Simulation summary

wurtzite GaN (P63mc), Fe on Ga's site next to Mg on Ga's site, charge 0, spin 2, about Cs symmetry, nucleus: Ga with 4 N at 1.94 to 1.97 Å, 3.2 Å from the atom with the most spin, mean of 2 alike / HSE06 hybrid DFT / quadrupole coupling eQVzz/h of ⁶⁹Ga: 7.58 MHz / field-gradient asymmetry η: 0.36 / net spin on the atom (in its Voronoi cell): 0.010 electrons / net s spin on the atom (in its PAW sphere): 0.003 electrons / net p spin on the atom (in its PAW sphere): 0.006 electrons / net d spin on the atom (in its PAW sphere): 0.002 electrons